Computed values

HF adsorbed on bare bixbyite Y2O3(111), coverage 0.52 per nm², reacted: split into F (on Y) and H (on O), 1 F-H bond opened by r2SCAN+rVV10 -> shortest bond from adsorbate F to surface Y 2.40 Å, shortest bond from adsorbate H to surface O 0.96 Å